DFT results

formula & space group & functional & result \\
\hline
C$_5$H$_7$ClN$_2$O$_3$S & P2$_1$/c & r2SCAN+rVV10 & electric field gradient (EFG) V$_{zz}$ at sulfur nuclei -1.26 ×10²¹ V/m²; S quadrupolar asymmetry parameter η$_Q$ 0.76; magnitude of the S quadrupole coupling constant 2.11 MHz; highest-frequency S NQR line 1.15 MHz; electric field gradient (EFG) V$_{zz}$ at chlorine nuclei 35.7 ×10²¹ V/m²; Cl quadrupolar asymmetry parameter η$_Q$ 0.20 \\
C16H20N2OS & P-1 & r2SCAN+rVV10 & electric field gradient (EFG) V$_{zz}$ at oxygen nuclei -12.7 ×10²¹ V/m²; O quadrupolar asymmetry parameter η$_Q$ 0.70; magnitude of the O quadrupole coupling constant 7.85 MHz; highest-frequency O NQR line 2.18 MHz; electric field gradient (EFG) V$_{zz}$ at sulfur nuclei -20.8 ×10²¹ V/m²; S quadrupolar asymmetry parameter η$_Q$ 0.93 \\
intermetallic MgPd$_4$Bi & C2/m & r²SCAN & electric field gradient (EFG) V$_{zz}$ at magnesium nuclei 1.20 ×10²¹ V/m²; Mg quadrupolar asymmetry parameter η$_Q$ 0.37; magnitude of the Mg quadrupole coupling constant 5.78 MHz; highest-frequency Mg NQR line 1.69 MHz; electric field gradient (EFG) V$_{zz}$ at bismuth nuclei 5.63 ×10²¹ V/m²; Bi quadrupolar asymmetry parameter η$_Q$ 0.54 \\
ScTiS (scandium titanium sulfide) & P4/nmm & r²SCAN & electric field gradient (EFG) V$_{zz}$ at scandium nuclei 0.49 ×10²¹ V/m²; Sc quadrupolar asymmetry parameter η$_Q$ 0.83; magnitude of the Sc quadrupole coupling constant 2.63 MHz; highest-frequency Sc NQR line 0.522 MHz; electric field gradient (EFG) V$_{zz}$ at titanium nuclei 0.75 ×10²¹ V/m²; Ti quadrupolar asymmetry parameter η$_Q$ 0.42 \\
intermetallic Ba$_2$Pd & P6$_3$mc & r2SCAN+rVV10 & electric field gradient (EFG) V$_{zz}$ at palladium nuclei -0.93 ×10²¹ V/m²; Pd quadrupolar asymmetry parameter η$_Q$ 0.00; magnitude of the Pd quadrupole coupling constant 14.9 MHz; highest-frequency Pd NQR line 4.48 MHz \\
intermetallic ScHf$_4$Zr$_4$ & I4/mmm & r²SCAN & electric field gradient (EFG) V$_{zz}$ at scandium nuclei 1.05 ×10²¹ V/m²; Sc quadrupolar asymmetry parameter η$_Q$ 0.00; magnitude of the Sc quadrupole coupling constant 5.60 MHz; highest-frequency Sc NQR line 1.20 MHz; electric field gradient (EFG) V$_{zz}$ at hafnium nuclei 0.29 ×10²¹ V/m²; Hf quadrupolar asymmetry parameter η$_Q$ 0.83 \\
Ba$_2$SmMoO$_6$ (barium samarium molybdenum oxide) & P$\bar{1}$ & r2SCAN+U & electric field gradient (EFG) V$_{zz}$ at barium nuclei 4.17 ×10²¹ V/m²; Ba quadrupolar asymmetry parameter η$_Q$ 0.71; magnitude of the Ba quadrupole coupling constant 23.8 MHz; highest-frequency Ba NQR line 12.9 MHz; electric field gradient (EFG) V$_{zz}$ at molybdenum nuclei 7.08 ×10²¹ V/m²; Mo quadrupolar asymmetry parameter η$_Q$ 0.14 \\
Y$_3$Pd$_{13}$B$_2$ (yttrium palladium boride) & P6/mmm & r²SCAN & electric field gradient (EFG) V$_{zz}$ at boron nuclei -0.63 ×10²¹ V/m²; B quadrupolar asymmetry parameter η$_Q$ 0.00; magnitude of the B quadrupole coupling constant 0.618 MHz; highest-frequency B NQR line 0.309 MHz \\
Na$_{14}$Mn$_2$O$_9$ (sodium manganese oxide) & P$\bar{3}$ & r2SCAN+U & electric field gradient (EFG) V$_{zz}$ at manganese nuclei -0.25 ×10²¹ V/m²; Mn quadrupolar asymmetry parameter η$_Q$ 0.00; magnitude of the Mn quadrupole coupling constant 1.99 MHz; highest-frequency Mn NQR line 0.596 MHz \\
CdZnSe$_2$ (cadmium zinc selenide) & P$\bar{4}$m2 & r2SCAN+rVV10 & electric field gradient (EFG) V$_{zz}$ at selenium nuclei -3.81 ×10²¹ V/m²; Se quadrupolar asymmetry parameter η$_Q$ 0.45 \\
Tl$_2$SiSe$_3$ & P$\bar{1}$ & r2SCAN+rVV10 & electric field gradient (EFG) V$_{zz}$ at silicon nuclei -2.27 ×10²¹ V/m²; Si quadrupolar asymmetry parameter η$_Q$ 0.78 \\
OsNpPN & P4/nmm & r²SCAN & electric field gradient (EFG) V$_{zz}$ at phosphorus nuclei -1.73 ×10²¹ V/m²; P quadrupolar asymmetry parameter η$_Q$ 0.00; electric field gradient (EFG) V$_{zz}$ at nitrogen nuclei 1.18 ×10²¹ V/m²; N quadrupolar asymmetry parameter η$_Q$ 0.00; magnitude of the N quadrupole coupling constant 0.583 MHz; highest-frequency N NQR line 0.437 MHz \\
intermetallic La$_4$RhPd & P4/mcc & r²SCAN & electric field gradient (EFG) V$_{zz}$ at palladium nuclei -2.97 ×10²¹ V/m²; Pd quadrupolar asymmetry parameter η$_Q$ 0.00; magnitude of the Pd quadrupole coupling constant 47.4 MHz; highest-frequency Pd NQR line 14.2 MHz \\
intermetallic Ni$_2$Pt$_9$Au & P4/mmm & r²SCAN & electric field gradient (EFG) V$_{zz}$ at nickel nuclei 4.84 ×10²¹ V/m²; Ni quadrupolar asymmetry parameter η$_Q$ 0.00; magnitude of the Ni quadrupole coupling constant 19.0 MHz; highest-frequency Ni NQR line 9.48 MHz \\
CaYAuSe3 & Pnma & r²SCAN & electric field gradient (EFG) V$_{zz}$ at calcium nuclei 1.49 ×10²¹ V/m²; Ca quadrupolar asymmetry parameter η$_Q$ 0.76; magnitude of the Ca quadrupole coupling constant 1.47 MHz; highest-frequency Ca NQR line 0.295 MHz; electric field gradient (EFG) V$_{zz}$ at yttrium nuclei -1.08 ×10²¹ V/m²; Y quadrupolar asymmetry parameter η$_Q$ 0.97 \\
CeHgI$_6$ (cerium mercury iodide) & P$\bar{3}$1m & r2SCAN+rVV10 & electric field gradient (EFG) V$_{zz}$ at iodine nuclei 28.7 ×10²¹ V/m²; I quadrupolar asymmetry parameter η$_Q$ 0.71; magnitude of the I quadrupole coupling constant 478 MHz; highest-frequency I NQR line 133 MHz \\